Simulation summary

A sheet of CdCl2 (cadmium chloride) (bilayer, 180° twist, Cl on top of Cd) was studied in HSE06@PBE, where its computed smallest direct gap equals 5.091 eV.

Within HSE06 hybrid DFT, a sheet of WTe2 (two layers, turned 180°, Te over a hollow) is found to have a computed smallest direct gap of 1.623 eV.